EAM (force field) run on Ta6Al7 [R-3m] finished: C44 = 31.34 GPa, Poisson's ratio (Hill) = 0.377, polycrystalline longitudinal elastic wave velocity vl = 4.288 km s⁻¹, aggregate shear-wave velocity VS = 1.904 km s⁻¹, Debye temperature ΘD from the average sound velocity = 246.4 K